First-principles data

Within r²SCAN+rVV10 with independent particles and HSE06's gap, at 589 nm, CsSbS$_2$ in C2/c (gap: HSE06, wavelength: 589, thickness: 500) is found to have a sub-direct-gap refractive index n(589 nm) of 2.41 and a birefringence Δn at 589 nm for a photon energy below the direct gap of 0.700. RbInSiO$_4$ in Pna2$_1$ (gap: HSE06, wavelength: 589, thickness: 500) was studied in r²SCAN+rVV10 with independent particles and HSE06's gap, at 589 nm, where its sub-direct-gap refractive index n(589 nm) equals 1.66 and its birefringence Δn at 589 nm for a photon energy below the direct gap equals 0.020. potassium tin iodide (K$_2$SnI$_4$) in C2/m (gap: HSE06, wavelength: 589, thickness: 500) was studied in r²SCAN with independent particles and HSE06's gap, at 589 nm, where its sub-direct-gap refractive index n(589 nm) equals 2.06 and its birefringence Δn at 589 nm for a photon energy below the direct gap equals 0.108. Li2Mg2S3 in R-3m (gap: HSE06, wavelength: 589, thickness: 500) was studied in r²SCAN with independent particles and HSE06's gap, at 589 nm, where its sub-direct-gap refractive index n(589 nm) equals 2.21 and its birefringence Δn at 589 nm for a photon energy below the direct gap equals 0.004. Within r²SCAN with independent particles and r²SCAN's gap, at 589 nm, lithium niobium fluoride (LiNbF$_6$) in Fm$\bar{3}$m (gap: own, wavelength: 589, thickness: 500) is found to have a sub-direct-gap refractive index n(589 nm) of 1.56 and a birefringence Δn at 589 nm for a photon energy below the direct gap of 0.000. Within r²SCAN+rVV10 with independent particles and HSE06's gap, at 589 nm, S$_3$O$_8$ in P1 (gap: HSE06, wavelength: 589, thickness: 500) is found to have a sub-direct-gap refractive index n(589 nm) of 1.66 and a birefringence Δn at 589 nm for a photon energy below the direct gap of 0.138.